First-principles data

| Formula | Space group | Theory | Formation energy from the elements [eV per atom] |
|---|---|---|---|
| LaInSe3 | Pnma | r2SCAN+rVV10 | -1.50 |
| CoHfO3 | P6_3cm, no. 185 | r2SCAN+U | -2.81 |
| Mo3O8 | P2_1/c, no. 14 | r2SCAN+U | -1.91 |
| TiV2S7 | P2_1/m, no. 11 | r2SCAN+rVV10 | -1.06 |
| Mn2SBr2 | P-3m1, no. 164 | r2SCAN+rVV10 | -1.16 |
| CaZnSn2 | Cmcm | r2SCAN meta-GGA | -0.28 |
| Bi2CrS4 | P2_1/m, no. 11 | r2SCAN+rVV10 | -0.59 |
| BiCuP2Se6 | R-3, no. 148 | r2SCAN+rVV10 | -0.22 |
| HgGe2Bi2 | P2_1/m, no. 11 | r2SCAN+rVV10 | 0.05 |
| ordered Sr0.4Ca0.6O | R-3m, no. 166 | r2SCAN meta-GGA | -3.09 |
| Zn3InSi | Cmcm, no. 63 | r2SCAN meta-GGA | 0.05 |
| Li3BaSr2Bi3 | P6_3/mcm, no. 193 | r2SCAN+rVV10 | -1.00 |
| LaMg2MnGaP4 | P3, no. 143 | r2SCAN+rVV10 | -0.81 |
| Ag2Hg2GeO5 | C2 | r2SCAN+rVV10 | -0.78 |
| CaZn2O3 | R-3m, no. 166 | r2SCAN meta-GGA | -1.95 |
| CaCuAs | P4/nmm, no. 129 | r2SCAN meta-GGA | -0.86 |